DFT results

When Ag3SbSe2S2 (space group No. 5) is calculated with r²SCAN+rVV10 and r²SCAN, the frequency of the strongest IR mode is 339 cm^-1, the IR intensity of the most intense mode is 317 km/mol, the summed IR intensity ΣI_IR is 1182 km/mol and the highest polar LO phonon frequency is 354 cm^-1.

When BiMn2O5 (space group Pbam) is calculated with r²SCAN+U and HSE06, the frequency of the strongest IR mode is 399 cm^-1, the IR intensity of the most intense mode is 1804 km/mol, the summed IR intensity ΣI_IR is 8355 km/mol and the highest polar LO phonon frequency is 705 cm^-1.

We ran DFT-r2SCAN on CsC2AsH6Se2 (space group No. 15) and found that its frequency of the strongest IR mode is 324 cm^-1, its IR intensity of the most intense mode is 172 km/mol, its summed IR intensity ΣI_IR is 622 km/mol and its highest polar LO phonon frequency is 3131 cm^-1.

We ran DFT-r2SCAN on calcium orthogermanate (space group No. 70) and found that its frequency of the strongest IR mode is 374 cm^-1, its IR intensity of the most intense mode is 791 km/mol, its summed IR intensity ΣI_IR is 3939 km/mol and its highest polar LO phonon frequency is 794 cm^-1.

We ran r²SCAN+rVV10 and r²SCAN on Ag3NbTe2Se2 (space group No. 35) and found that its frequency of the strongest IR mode is 284 cm^-1, its IR intensity of the most intense mode is 74.5 km/mol, its summed IR intensity ΣI_IR is 212 km/mol and its highest polar LO phonon frequency is 288 cm^-1.

When calcium heptafluorotantalate (space group No. 11) is calculated with DFT-r2SCAN, the frequency of the strongest IR mode is 493 cm^-1, the IR intensity of the most intense mode is 456 km/mol, the summed IR intensity ΣI_IR is 2745 km/mol and the highest polar LO phonon frequency is 669 cm^-1.

When Th3P4 (space group I-43d) is calculated with DFT-r2SCAN, the frequency of the strongest IR mode is 211 cm^-1, the IR intensity of the most intense mode is 3867 km/mol, the summed IR intensity ΣI_IR is 6997 km/mol and the highest polar LO phonon frequency is 292 cm^-1.

We ran r²SCAN+rVV10 and r²SCAN on TlHoTe2 (space group R-3m) and found that its frequency of the strongest IR mode is 106 cm^-1, its IR intensity of the most intense mode is 502 km/mol, its summed IR intensity ΣI_IR is 752 km/mol and its highest polar LO phonon frequency is 161 cm^-1.

When MnB2O4 (space group No. 14) is calculated with r²SCAN+U and HSE06, the frequency of the strongest IR mode is 841 cm^-1, the IR intensity of the most intense mode is 894 km/mol, the summed IR intensity ΣI_IR is 6649 km/mol and the highest polar LO phonon frequency is 1212 cm^-1.

When zircon-type scandium arsenate (space group No. 141) is calculated with DFT-r2SCAN, the frequency of the strongest IR mode is 787 cm^-1, the IR intensity of the most intense mode is 1840 km/mol, the summed IR intensity ΣI_IR is 5032 km/mol and the highest polar LO phonon frequency is 951 cm^-1.

We ran DFT-r2SCAN on RbReO3S (space group No. 14) and found that its frequency of the strongest IR mode is 922 cm^-1, its IR intensity of the most intense mode is 329 km/mol, its summed IR intensity ΣI_IR is 1478 km/mol and its highest polar LO phonon frequency is 986 cm^-1.

We ran r²SCAN+rVV10 and r²SCAN on GaC4N2H4Cl3 (space group No. 15) and found that its frequency of the strongest IR mode is 143 cm^-1, its IR intensity of the most intense mode is 225 km/mol, its summed IR intensity ΣI_IR is 1416 km/mol and its highest polar LO phonon frequency is 3204 cm^-1.

We ran DFT-r2SCAN on Cs4Zn3F10 (space group No. 64) and found that its frequency of the strongest IR mode is 332 cm^-1, its IR intensity of the most intense mode is 316 km/mol, its summed IR intensity ΣI_IR is 3100 km/mol and its highest polar LO phonon frequency is 477 cm^-1.

We ran DFT-r2SCAN on TbCuS2 (space group P21/c) and found that its frequency of the strongest IR mode is 191 cm^-1, its IR intensity of the most intense mode is 382 km/mol, its summed IR intensity ΣI_IR is 1452 km/mol and its highest polar LO phonon frequency is 329 cm^-1.

We ran r²SCAN+U and HSE06 on AgZnNiF6 (space group No. 15) and found that its frequency of the strongest IR mode is 402 cm^-1, its IR intensity of the most intense mode is 495 km/mol, its summed IR intensity ΣI_IR is 2071 km/mol and its highest polar LO phonon frequency is 513 cm^-1.

When Na2SnTeO6 (space group P-31c) is calculated with DFT-r2SCAN, the frequency of the strongest IR mode is 519 cm^-1, the IR intensity of the most intense mode is 2509 km/mol, the summed IR intensity ΣI_IR is 4926 km/mol and the highest polar LO phonon frequency is 692 cm^-1.

When RbMgPO4·6H2O (space group No. 31) is calculated with r²SCAN+rVV10 and r²SCAN, the frequency of the strongest IR mode is 3185 cm^-1, the IR intensity of the most intense mode is 4082 km/mol, the summed IR intensity ΣI_IR is 33788 km/mol and the highest polar LO phonon frequency is 3550 cm^-1.

We ran DFT-r2SCAN on SnSb2O6 (space group No. 162) and found that its frequency of the strongest IR mode is 533 cm^-1, its IR intensity of the most intense mode is 2032 km/mol, its summed IR intensity ΣI_IR is 7379 km/mol and its highest polar LO phonon frequency is 664 cm^-1.

When omeiite (OsAs2) (space group Pnnm) is calculated with DFT-r2SCAN, the frequency of the strongest IR mode is 180 cm^-1, the IR intensity of the most intense mode is 557 km/mol, the summed IR intensity ΣI_IR is 1448 km/mol and the highest polar LO phonon frequency is 288 cm^-1.

We ran DFT-r2SCAN on Ca2Ta2O7 (space group Fd-3m) and found that its frequency of the strongest IR mode is 333 cm^-1, its IR intensity of the most intense mode is 5929 km/mol, its summed IR intensity ΣI_IR is 17252 km/mol and its highest polar LO phonon frequency is 779 cm^-1.

We ran DFT-r2SCAN on monoclinic Cu2SiS3 and found that its frequency of the strongest IR mode is 339 cm^-1, its IR intensity of the most intense mode is 460 km/mol, its summed IR intensity ΣI_IR is 1781 km/mol and its highest polar LO phonon frequency is 578 cm^-1.

We ran DFT-r2SCAN on Cs2CaF4 (space group No. 139) and found that its frequency of the strongest IR mode is 392 cm^-1, its IR intensity of the most intense mode is 437 km/mol, its summed IR intensity ΣI_IR is 1457 km/mol and its highest polar LO phonon frequency is 443 cm^-1.

We ran r²SCAN+rVV10 and r²SCAN on CsCuS4 (space group No. 19) and found that its frequency of the strongest IR mode is 481 cm^-1, its IR intensity of the most intense mode is 73.8 km/mol, its summed IR intensity ΣI_IR is 368 km/mol and its highest polar LO phonon frequency is 485 cm^-1.

When Zr2Pd2AlBi (space group No. 122) is calculated with DFT-r2SCAN, the frequency of the strongest IR mode is 200 cm^-1, the IR intensity of the most intense mode is 346 km/mol, the summed IR intensity ΣI_IR is 1222 km/mol and the highest polar LO phonon frequency is 277 cm^-1.

We ran r²SCAN+U and HSE06 on Pb3Mn3(TeO6)(PO4)2 (space group P321) and found that its frequency of the strongest IR mode is 991 cm^-1, its IR intensity of the most intense mode is 2387 km/mol, its summed IR intensity ΣI_IR is 15384 km/mol and its highest polar LO phonon frequency is 1100 cm^-1.

When ScSe2 (space group No. 2) is calculated with r²SCAN+rVV10 and r²SCAN, the frequency of the strongest IR mode is 227 cm^-1, the IR intensity of the most intense mode is 601 km/mol, the summed IR intensity ΣI_IR is 1260 km/mol and the highest polar LO phonon frequency is 322 cm^-1.

We ran r²SCAN+rVV10 and r²SCAN on AgMg2AlTe4 (space group No. 121) and found that its frequency of the strongest IR mode is 257 cm^-1, its IR intensity of the most intense mode is 582 km/mol, its summed IR intensity ΣI_IR is 1892 km/mol and its highest polar LO phonon frequency is 326 cm^-1.

When dysprosium oxytelluride (space group No. 139) is calculated with DFT-r2SCAN, the frequency of the strongest IR mode is 371 cm^-1, the IR intensity of the most intense mode is 2537 km/mol, the summed IR intensity ΣI_IR is 3958 km/mol and the highest polar LO phonon frequency is 559 cm^-1.

When NaOsO3 (space group No. 62) is calculated with r²SCAN and HSE06, the frequency of the strongest IR mode is 600 cm^-1, the IR intensity of the most intense mode is 2407 km/mol, the summed IR intensity ΣI_IR is 11277 km/mol and the highest polar LO phonon frequency is 829 cm^-1.

We ran PBEsol+U on SrV3(BO3)4 (space group P1) and found that its frequency of the strongest IR mode is 1084 cm^-1, its IR intensity of the most intense mode is 4893 km/mol, its summed IR intensity ΣI_IR is 28825 km/mol and its highest polar LO phonon frequency is 1357 cm^-1.

We ran r²SCAN+U and PBEsol+U on LaVOS2 (space group C2/m) and found that its frequency of the strongest IR mode is 470 cm^-1, its IR intensity of the most intense mode is 769 km/mol, its summed IR intensity ΣI_IR is 3864 km/mol and its highest polar LO phonon frequency is 537 cm^-1.

We ran r²SCAN+U and HSE06 on CaMo2O4 (space group Pnma) and found that its frequency of the strongest IR mode is 442 cm^-1, its IR intensity of the most intense mode is 929 km/mol, its summed IR intensity ΣI_IR is 5011 km/mol and its highest polar LO phonon frequency is 712 cm^-1.